Q: What does r2SCAN give for O-site Se in bixbyite indium oxide (Ia-3) (N↑ − N↓ equivalent to 1 μB at q = +5 and 0 μB at q = +4) (remark: it has rearranged away from the named sites; one charge is never the lowest (negative U); an unsure charge correction; one charge would lose its carrier to a band; from an extrapolated curve; such barriers missed their lab check, and real ones can be far lower)?
A: The height of the crossing point above the initial-state minimum in the configuration coordinate diagram, electron capture at q = +5 is 0.59 eV and the E<sub>b</sub> (Marcus), electron capture, q = +5 is 0.65 eV.

Task: estimate the PW6B95-D3(BJ)//ωB97X-D3(BJ) result for the exchange reaction TaCl<sub>5</sub>(g) + In(CH<sub>3</sub>)<sub>3</sub>(g) → Ta(CH<sub>3</sub>)Cl<sub>4</sub>(g) + In(CH<sub>3</sub>)<sub>2</sub>Cl(g) (remark: not checked against measurements).
Answer: molar reaction enthalpy Δ<sub>r</sub>H at T = 298 K -33.0 kJ/mol

Task: estimate the rev-vdW-DF2//r2SCAN+rVV10 result for the etch step *HfF4 + HF(g) → *HfF4-F + H (on 1 O), where F is shared with Hf (HF splitting its H-F bond) on amorphous HfO2 with 6.7 F per nm² (at a site where one Hf atom starts bonded to O at 1.96, O at 2.03, O at 2.03, F at 2.16, F at 2.18, F at 2.25, F at 2.43 Å, 1.19 nm² cell) (remark: not checked against measurements; a barrierless path may exist; a higher saddle may lie on the way; one patch of a glass that a learned potential made; one site of one small amorphous model; the saddle covers only a later part of the step; the surface is metastable, as it has a lower form).
Answer: E(TS) − E(adsorbed state) 0.39 eV and saddle-point energy relative to the separated reactants -0.60 eV

Q: What does r2SCAN+rVV10 give for the reaction O-Sb(OEt)2* + O → O-Sb(OEt)(OCHMe)* + OH (hydrogen abstraction by a radical; following O-H* + Sb(OEt)3 → O-Sb(OEt)2* + EtOH; the grafted Sb is bonded to one O of the surface) on α-cristobalite SiO<sub>2</sub>(101) with single silanols (one OH per surface Si) at 4.9 per nm² (1.63 nm² surface cell)?
A: The ZPE contribution to the overall reaction energy, with reactants and products both at infinite separation is -0.16 eV.